unsupported 13-cation-layer slab model of the (10-10) surface of α-Ga2O3 (corundum, R-3c), indexed on a 5.0 × 5.0 × 13.4 Å cell, bare by r2SCAN+rVV10 (remark: not checked against measurements) → surface stress along the cell's 4.99 Å edge (positive if tensile) 0.90 N/m, surface stress perpendicular to the cell's 4.99 Å edge (positive if tensile) -0.88 N/m, magnitude of the shear surface stress along the cell's 4.99 Å edge 0.01 N/m